Computed values

- Li3SbO4 [C2/m]: MACE-MPA-0+D3(BJ) (machine-learned potential) bulk modulus 107 GPa
- Ca4As2HBr [R-3m]: GGA-PBEsol bulk modulus 32 GPa